compound & symmetry & functional & ΔH_f [eV/atom] \\
\hline
Mg6La4CdAg & Fmm2, orthorhombic & PBEsol & -0.2 \\
ScAgNiSn & F-43m, cubic & RPA@r²SCAN & -0.4 \\